Task: estimate the GGA-PBEsol result for Ge$_{2}$Bi$_{2}$Te$_{5}$ [Cm, no. 8] (under uniaxial strain of -2% in the [010] direction).
Answer: energy relative to the unstrained structure 5.263 meV per atom and uniaxial stress (+ tensile, − compressive) -2.698 GPa

Task: estimate the LDA result for an atomically thin sheet of AlBSb$_{2}$.
Answer: EA 4.3 eV

Task: estimate the GGA-PBE result for ZrNbN$_{2}$ [P4/mmm, no. 123] (under biaxial strain of -3.6% in the (110) plane) (remark: without LO-TO splitting).
Answer: maximum zone-center phonon frequency (no LO-TO splitting) 625 cm⁻¹

Task: estimate the PET-MAD-S 1.6 (machine-learned potential) result for GeSiO$_{4}$ [Cc, no. 9] (-2.4% equibiaxial strain in (001), other strain components zero).
Answer: energy relative to the unstrained structure 4.117 meV per atom and average in-plane normal stress (+ tensile, − compressive) -1.820 GPa

As measured, SiC (F-43m) has a formation enthalpy of -65.3 kJ/mol (β, cubic, 298 K).
Q: What does PBE+D3 give for β-silicon carbide?
A: The ΔH$_{f}$ is -0.3 eV atom⁻¹.

Task: estimate the LDA result for 2H-WTe2 [P63/mmc].
Answer: volume per atom 24 Å3/atom

Task: estimate the PET-OMat-S (machine-learned potential) result for CuMn2BiSe4 [Cm].
Answer: Voigt–Reuss–Hill shear modulus 5.20 GPa, E$_{VRH}$ 15.03 GPa, Poisson's ratio (Hill) 0.446, longitudinal sound speed in the polycrystalline material 3.136 km/s, isotropic aggregate V$_{S}$ 0.980 km/s and Debye temperature from elastic constants 111.1 K

Q: What does GGA-PBE give for HgSiNP [P3m1, no. 156] (+1.5% axial strain along [11$\bar{2}$0] at fixed cross-section)?
A: The minimum optical phonon frequency ω$_{min}$ at the Γ point (imaginary modes negative) is 61.47 cm⁻¹.

Task: estimate the GGA-PBEsol result for Pb2HfTiO6 [P4/mmm].
Answer: volume per atom 13 Å3/atom

Task: estimate the GGA-PBEsol result for an atomically thin sheet of HfPtS$_{2}$Te$_{2}$ (+2% in-plane uniaxial strain perpendicular to the shortest lattice vector).
Answer: calculated band gap E$_{g}$ 0.0 eV

Q: What does PET-OMAD-S (machine-learned potential) give for NaTl-type LiCd [Fd$\bar{3}$m, no. 227] (remark: without LO-TO splitting)?
A: The maximum zone-center phonon frequency (no LO-TO splitting) is 333 cm⁻¹.

Task: estimate the PET-OMAD-S (machine-learned potential) result for Sc$_{2}$InN$_{3}$ [C2/m, no. 12] ([001], [010] shear strain component = +1.5%).
Answer: energy relative to the unstrained structure 1.151 meV per atom and shearing stress (τ) 2.079 GPa